First-principles data

Task: estimate the PBEsol result for a neutral Sb vacancy (next to 3 Al and 1 Ga) in GaAlSb2 in R3m (28-atom cell) (remark: doubtful).
Answer: net spin magnetic moment per cell 0.494 μB and largest on-site spin moment 0.080 μB

Q: What does PBE give for a N dopant on an O site (site 1 of 3) in ordered PbZr0.5Ti0.5O3 in I4mm (8.33% N substitution)?
A: The net spin magnetic moment per cell is 1 μB and the largest on-site spin moment is 0.495 μB.

Q: What does PBE+D3 give for a neutral F monovacancy in rutile-type MgF2 (+1.5% biaxial strain in the (001) plane, 24-atom supercell)?
A: The net spin magnetic moment per cell is 1 μB and the largest on-site spin moment is 0.039 μB.

Q: What does PBE give for a neutral Al monovacancy (next to 4 As) in ordered AlP0.25As0.75 in Pmm2 (-2.4% biaxial strain in the (001) plane, 32-atom supercell) (remark: doubtful)?
A: The net spin magnetic moment per cell is 0.385 μB and the largest on-site spin moment is 0.077 μB.

Task: estimate the r2SCAN result for a neutral Al monovacancy in Ga2AlAs3 in P3m1 (54-atom supercell) (remark: doubtful: the moment doesn't fit the electron count, so bands are partly filled on this k-mesh).
Answer: net spin magnetic moment per cell 1.251 μB and largest on-site spin moment 0.146 μB

Q: What does r2SCAN give for an Au dopant on a Cd site in thiogallate-type CdAl2Se4 (1/5 substitution)?
A: The net spin magnetic moment per cell is 0.999 μB and the largest on-site spin moment is 0.249 μB.

Task: estimate the r2SCAN result for a C dopant on a N site (next to 3 Sn) in ordered Sn1.5Ge1.5N4 in R3 (1/16 substitution).
Answer: net spin magnetic moment per cell 1 μB and largest on-site spin moment 0.408 μB

Q: What does HSE06 give for a vanadium dopant on a Te site in Na2Cu2TeO6 in C2/m (1/4 substitution)?
A: The net spin magnetic moment per cell is 1 μB and the largest on-site spin moment is 0.732 μB.

Task: estimate the PBEsol result for a neutral Be monovacancy in KBBF (KBe2BO3F2) (36-atom supercell).
Answer: net spin magnetic moment per cell 2 μB and largest on-site spin moment 0.371 μB

Q: What does PBE give for an Au dopant on a Be site in BeZnO2 in I-42d (1/8 substitution)?
A: The net spin magnetic moment per cell is 1 μB and the largest on-site spin moment is 0.233 μB.

Q: What does r2SCAN give for a Nb dopant on a Hf site in HfZrGeTiO8 in I-4 (1/4 substitution)?
A: The net spin magnetic moment per cell is 1 μB and the largest on-site spin moment is 0.542 μB.

Task: estimate the PBE result for a neutral Sr-on-Ti antisite in cubic SrTiO3 in Pm-3m (40-atom cell) (remark: doubtful: the moment doesn't fit the electron count, so bands are partly filled on this k-mesh).
Answer: net spin magnetic moment per cell 0.671 μB and largest on-site spin moment 0.089 μB

Q: What does WC give for Cs substituting for Ba in BaB6 in Pm-3m (1 in 4) (remark: doubtful: the moment doesn't fit the electron count, so bands are partly filled on this k-mesh)?
A: The net spin magnetic moment per cell is 0.555 μB and the largest on-site spin moment is 0.024 μB.

Task: estimate the AM05 result for Te substituting for Sb in half-Heusler ZrCoSb in F-43m (1 in 8) (remark: doubtful).
Answer: net spin magnetic moment per cell 0.033 μB and largest on-site spin moment 0.004 μB

Task: estimate the revTPSS result for an As dopant on a C site (next to 1 Si and 3 Ti) in TiSiC2 in P3m1 (at a (0001) biaxial strain of -1.5% (ordered structure's axes), site fraction 1/16) (remark: doubtful: the moment doesn't fit the electron count, so bands are partly filled on this k-mesh).
Answer: net spin magnetic moment per cell 0.757 μB and largest on-site spin moment 0.094 μB

Task: estimate the PBE result for a Cd dopant on an In site in a sheet of InTe (1/18 substitution) (remark: doubtful: a missing or small moment may come from starting with too little spin, or none).
Answer: net spin magnetic moment per cell 0.000 μB and largest on-site spin moment 0.000 μB

Q: What does AM05 give for Zr substituting for Lu (next to 6 S) in LuSF in R-3m (12.5% Zr) (remark: doubtful)?
A: The net spin magnetic moment per cell is 0.096 μB and the largest on-site spin moment is 0.046 μB.

Q: What does r2SCAN give for a neutral H interstitial in ScInAlN3 in P3m1 (24-atom cell) (remark: doubtful)?
A: The net spin magnetic moment per cell is 0.125 μB and the largest on-site spin moment is 0.023 μB.

Q: What does PBEsol give for a neutral Mg-on-Li antisite (site 1 of 5) in Li4Mg2SiSn in Cmm2 (32-atom cell) (remark: doubtful)?
A: The net spin magnetic moment per cell is 0.391 μB and the largest on-site spin moment is 0.006 μB.

Task: estimate the PBE result for Nb substituting for Hf (site 2 of 2) in Hf2TiVO8 in Pm (1 in 4) (remark: doubtful).
Answer: net spin magnetic moment per cell 2.775 μB and largest on-site spin moment 1.227 μB

Task: estimate the r2SCAN result for a neutral Ge monovacancy in rutile GeO2 (24-atom supercell).
Answer: net spin magnetic moment per cell 4 μB and largest on-site spin moment 0.499 μB

Q: What does PBEsol give for a neutral Cl vacancy (site 1 of 3) in CsMnCl3 in R3m (30-atom cell)?
A: The net spin magnetic moment per cell is 9 μB and the largest on-site spin moment is 4.329 μB.

Task: estimate the LDA result for an Al dopant on a Ge site (4-fold site) in gamma-Ge3N4 in Fd-3m (1/12 substitution) (remark: doubtful: the moment doesn't fit the electron count, so bands are partly filled on this k-mesh).
Answer: net spin magnetic moment per cell 0.855 μB and largest on-site spin moment 0.062 μB

Task: estimate the PBEsol result for a neutral O interstitial in LaBi2O4Cl in P4/mmm (32-atom cell) (remark: doubtful: the moment doesn't fit the electron count, so bands are partly filled on this k-mesh).
Answer: net spin magnetic moment per cell 1.758 μB and largest on-site spin moment 0.490 μB